DFT results

When Hf<sub>3</sub>La<sub>4</sub>O<sub>12</sub> (R-3) is calculated with MACE-MPA-0 (machine-learned potential), the volume is 14 Å3/atom.
In experiments on S2SnTa (P63/mmc), a = 3.28 Å (powder, X-ray diffraction). When S<sub>2</sub>SnTa (P6<sub>3</sub>/mmc) is calculated with PBEsol, the a-axis length is 3.287 Å and the unit cell dimension c is 17.42 Å.
When SSe<sub>3</sub>Sn<sub>2</sub> (C2/m) is calculated with PBE+D3(BJ), the average distance from S to its 3 nearest neighbors is 2.610 Å.
When calcium substituting for lutetium (Ca<sub>Lu</sub>) in F<sub>3</sub>Lu (P-3m1) (+1.2% (0001) epitaxial strain, dopant fraction 1/9) is calculated with MACE-MPA-0 (machine-learned potential), the substitutional energy is 3.3 eV.